DFT results

zinc blende magnesium oxide | DFT-PBE | density ρ: 2.737 g/cm^3 | mean nearest-neighbour (NN) spacing: 1.995 Å | average distance d<sub>avg</sub> from Mg to the 4 nearest atoms: 1.995 Å; vs measured: MgO (Fm-3m): density = 3.584 g/cm³ (X-ray diffraction)
ScInAlGaO<sub>6</sub> (R3) | DFT-PBEsol | density ρ: 5.516 g/cm^3 | mean nearest-neighbour (NN) spacing: 1.952 Å | unit-cell edge length a: 5.130 Å | cell parameter along the c axis: 13.97 Å | average distance d<sub>avg</sub> from Ga to the 6 nearest atoms: 2.010 Å | average distance d<sub>avg</sub> from Al to the 6 nearest atoms: 1.937 Å